Simulation summary

vdW-DF-cx predicts that bcc Cu (remark: doubtful) has an energy relative to the face-centred cubic (fcc) structure of 30.60 meV atom⁻¹. r2SCAN meta-GGA gives CoPtNi (Imm2) a bulk modulus K of 228 GPa. MACE-MPA-0 (machine-learned potential) gives YGa2Ge2 (P-3m1) a bulk modulus K of 59 GPa. DFT (PBEsol) predicts that HfTaNbC3 (P3m1) (+2.4% biaxial strain in the (11-20) plane) has an average volume per atom of 11.8 Å³/atom. WC predicts that LaAuAsH (P3m1) has a calculated band gap of 0.32 eV. PET-OMAD-S (machine-learned potential) predicts that Mo3IrRuAl3 (P3m1) has a ΔH_f of -0.25 eV atom⁻¹. DFT (PBEsol) gives AgAlS2 (P3m1) (-0.8% biaxial strain in the (11-20) plane) an energy relative to the unstrained structure of 1.309 meV atom⁻¹ and a ⟨σ_∥⟩ (tension positive) of -1.444 GPa. Measurements on CrCo2Al (Fm-3m) find a saturation moment per atom of 0.388 μB (ground state). r2SCAN+rVV10 predicts that CrCo2Al (I4/mmm) has a total magnetic moment per atom of 0.75 μB/atom. SOGGA11-X predicts that In2IBr (C2/m) has a calculated band gap of 0.43 eV. PET-OMAD-S (machine-learned potential) predicts that A15 Mo3Ir has an average volume per atom of 15.1 Å³/atom. r2SCAN meta-GGA gives YScIn2N4 (P2/m) (+1.2% biaxial strain in the (001) plane) a calculated band gap of 2.06 eV. DFT (PBEsol) predicts that LuZr4 (I4/m) has a basal-plane ρλ of 8.544 10⁻¹⁶ Ω m², a ρλ along the c-axis of 8.158 10⁻¹⁶ Ω m², a VRH Poisson's ratio of 0.328, a speed of sound (longitudinal, polycrystalline) of 4.035 km/s, a polycrystalline transverse sound velocity of 2.042 km/s and a Debye temperature (elastic) of 239.7 K.